Computed values

| Crystal | Symmetry | System | Method | Remark | Result | expt. |
|---|---|---|---|---|---|---|
| α-SnSe | Pnma | - | rev-vdW-DF2 | - | computed band gap 0.55 eV | band gap = 0.9 eV (approximate) |
| WTe2 | - | sheet, two layers, turned 180°, Te over a hollow | GGA-PBEsol | - | electron affinity 3.60 eV | - |
| ordered AlAs0.5P0.5 | Pmmm, no. 47 | superlattice period 3 + 3 | PET-OMAD-S (machine-learned potential) | - | energy of formation -0.30 eV/atom | - |
| ordered In0.5Ga0.5S | - | freestanding sheet, double layer, 180° relative rotation, S facing a hollow of the other layer | PBE+D3(BJ) | - | lattice constant a 3.728 Å; mean distance to the nearest neighbour 2.447 Å; height between the outermost atoms 12.83 Å; spacing of the two layers' centres 7.882 Å | - |
| LaBiTe2F2 | P3m1 | 1 + 1 superlattice | GGA-PBEsol | doubtful | mean electronic relative permittivity 8.485; long-wavelength refractive index (mean over directions) 2.913 | - |
| CsPSn | P6_3mc, no. 186 | - | r²SCAN | - | density 4.616 g/cm³; mean distance to the nearest neighbour 2.935 Å; lattice constant a 4.096 Å; lattice constant c 13.99 Å; mean distance from Cs to its 3 nearest neighbours 3.473 Å | - |
| AsSbSe2Te | - | freestanding sheet, bilayer, 180° twist, Se on top of As | PBE+D3(BJ) | - | lattice constant a 3.962 Å; mean distance to the nearest neighbour 2.773 Å; height between the outermost atoms 16.55 Å; spacing of the two layers' centres 9.596 Å | - |
| GeSiW | I4mm, no. 107 | - | GGA-PBE | - | computed band gap 0.00 eV | - |
| PtTe | - | freestanding sheet, bilayer, 0° twist, Te atop Te | rev-vdW-DF2 | - | lattice constant a 3.981 Å; mean distance to the nearest neighbour 2.633 Å; height between the outermost atoms 11.58 Å; spacing of the two layers' centres 7.543 Å | - |
| BaSrTiRuO6 | P4mm | 1 + 1 superlattice | LDA | doubtful | net moment 0.00 μB/atom | - |
| AgF8RbY2 | P2_1/m, no. 11 | superlattice period 2 + 2 | GGA-PBEsol | - | mean distance from Rb to its 6 nearest neighbours 2.722 Å; mean distance from Ag to its 6 nearest neighbours 2.535 Å | - |
| ordered Zr0.5Ti0.5Ge | Amm2, no. 38 | - | rev-vdW-DF2 | - | volume 18.0 Å³/atom | - |